First-principles data

| Compound | Case | Functional | Remark | Electronic energy of the transition state relative to the separated reactants (Si-O forms, H-O forms, Si-H breaks, O-O breaks and H transfer) [kJ/mol] |
|---|---|---|---|---|
| aqueous oxidation of the Si-H bond of Si-H on the dimer of a nine-atom cage cut from Si(100) and capped with H (a cluster model of silicon) by H2O2 with HCl | 3 additional explicit water molecules, 1 M preassociated etchant, single-step oxidation | ωB97M-V/SMD//B3LYP-D4 | this method missed its lab check; probably too high, as this functional overestimates saddles with a long O-O bond | 91.4 |